{"compound": "Ni4 cluster on defective freestanding 1L-MoS2, with 1 of every 16 top-face S atoms missing", "system": "unreacted with the surface", "method": "DFT-PBEsol", "remark": "the same calculation in r2SCAN+rVV10 missed its lab check", "energy of the heaped or upright form less the flat-lying form [eV]": 0.74}
{"compound": "Ag_2 on clean TaC(100)", "system": "unreacted with the surface", "method": "r2SCAN+rVV10", "remark": "this method missed its lab check", "energy of the heaped or upright form less the flat-lying form [eV]": 0.63}
{"compound": "Co_4 on bare Si(100)-p(2×2) featuring buckled surface dimers, no passivation", "system": "unreacted with the surface", "method": "r2SCAN+rVV10", "remark": "this method missed its lab check; an atom lies within the surface; may include a change of the surface itself; rests on an intact structure that is metastable against reacting with the surface; its magnetic state differs between methods; the flat form isn't level", "energy of the heaped or upright form less the flat-lying form [eV]": 1.00}
{"compound": "a 4-atom Au cluster on bare α-Al2O3(0001)", "system": "unreacted with the surface", "method": "rev-vdW-DF2", "remark": "the same calculation in r2SCAN+rVV10 missed its lab check; the flat form isn't level", "energy of the heaped or upright form less the flat-lying form [eV]": 0.17}
{"compound": "a 3-atom Au cluster on Cu(111)", "system": "unreacted with the surface", "method": "r2SCAN+rVV10", "remark": "this method missed its lab check", "energy of the heaped or upright form less the flat-lying form [eV]": 1.14}
{"compound": "Co_3 on clean RuO2(110)", "system": "unreacted with the surface", "method": "RPBE", "remark": "the same calculation in r2SCAN+rVV10 missed its lab check; rests on an intact structure that is metastable against reacting with the surface; the slab's magnetism may be an artefact", "energy of the heaped or upright form less the flat-lying form [eV]": 0.61}
{"compound": "In4 cluster on Mo(110)", "system": "unreacted with the surface", "method": "r2SCAN+rVV10", "remark": "this method missed its lab check; a larger cell may hold a lower, longer shape", "energy of the heaped or upright form less the flat-lying form [eV]": 1.21}
{"compound": "a 3-atom Sb cluster on TiN(111), with a full layer of NH in the places of the next N", "system": "unreacted with the surface", "method": "RPBE", "remark": "the same calculation in r2SCAN+rVV10 missed its lab check; an idealized termination", "energy of the heaped or upright form less the flat-lying form [eV]": 0.05}
{"compound": "a 5-atom Ti cluster on Ta(110)", "system": "unreacted with the surface", "method": "r2SCAN+rVV10", "remark": "this method missed its lab check", "energy of the heaped or upright form less the flat-lying form [eV]": 1.60}
{"compound": "W_4 on clean AlN(10-10)", "system": "unreacted with the surface", "method": "rev-vdW-DF2", "remark": "the same calculation in r2SCAN+rVV10 missed its lab check", "energy of the heaped or upright form less the flat-lying form [eV]": 0.34}
{"compound": "Au4 cluster on Ir(111)", "system": "unreacted with the surface", "method": "RPBE", "remark": "the same calculation in r2SCAN+rVV10 missed its lab check; a larger cell may hold a lower, longer shape", "energy of the heaped or upright form less the flat-lying form [eV]": 0.01}
{"compound": "4-atom Au cluster on α-SiO2(101) (cristobalite) with a surface F density of 4.9 nm⁻²", "system": "unreacted with the surface", "method": "HSE06+D3(BJ)//r2SCAN+rVV10", "remark": "the same calculation in r2SCAN+rVV10 missed its lab check; the flat form isn't level", "energy of the heaped or upright form less the flat-lying form [eV]": -0.02}
{"compound": "Rh5 cluster on W(110)", "system": "unreacted with the surface", "method": "DFT-PBEsol", "remark": "the same calculation in r2SCAN+rVV10 missed its lab check", "energy of the heaped or upright form less the flat-lying form [eV]": 3.13}
{"compound": "Al6 adsorbed on single-layer 1T-PtSe2", "system": "unreacted with the surface", "method": "HSE06+D3(BJ)//r2SCAN+rVV10", "remark": "the same calculation in r2SCAN+rVV10 missed its lab check; a larger cell may hold a lower, longer shape; rests on an intact structure that is metastable against reacting with the surface", "energy of the heaped or upright form less the flat-lying form [eV]": 0.36}
{"compound": "Ti_6 on single-layer WSe2", "system": "unreacted with the surface", "method": "HSE06+D3(BJ)//r2SCAN+rVV10", "remark": "the same calculation in r2SCAN+rVV10 missed its lab check; rests on an intact structure that is metastable against reacting with the surface; the program warned about an electronic state; the flat form isn't level", "energy of the heaped or upright form less the flat-lying form [eV]": -1.05}
{"compound": "a 5-atom Au cluster on θ-TaN(0001), with a full layer of NH in the places of the next N", "system": "unreacted with the surface", "method": "r2SCAN+rVV10", "remark": "this method missed its lab check; a larger cell may hold a lower, longer shape; the program warned about an electronic state; the slab's magnetism may be an artefact; an idealized termination", "energy of the heaped or upright form less the flat-lying form [eV]": 0.37}